First-principles data

TiIn2CaO6 (R3), neutral Ca-site vacancy, 40-atom cell, μi = μi(pure element)
functional: r²SCAN
formation energy: 9.56 eV

CrLaP2O8 (P-3), neutral O-site vacancy (3-fold site), 36-atom cell, μi = μi(pure element)
functional: PBEsol
formation energy: 4.24 eV